At the DFT (r2SCAN) level, Mn2PtGe (space group #123) shows a magnetic moment of 0.00 Bohr magnetons per atom. According to r2SCAN+D4, Fe3VSeS3 (space group #9) has a bulk elastic modulus of 89 GPa. At the r2SCAN+U level, CsMo2Br6Cl (space group I41/amd) shows a calculated direct gap Eg^dir of 2.60 eV. At the derived from the RPA on the spins' coupling (on r2SCAN+U's orbitals) level, Ba2MnO3 (space group C2/c) shows an EFM − E_AFM for the lowest antiparallel configuration (RPA) of 97 meV per magnetic atom. At the r2SCAN+rVV10 level, 2H-NbS2 shows a calculated density of 4.45 g cm⁻³ and a decomposition energy (negative if stable) of -2 meV atom⁻¹. Experiment gives it a density of 4.41 g/cm³ (hexagonal). According to r2SCANh, Sr3Sm4O9 (space group #146) has a formation enthalpy of -3.39 eV/atom. According to DFT (r2SCAN), Ti4O3N2 (space group #12) has a formation enthalpy of -2.57 eV/atom. At the DFT (r2SCAN) level, ScTa3N6 (space group #146) shows a magnetic moment of 0.00 Bohr magnetons per atom.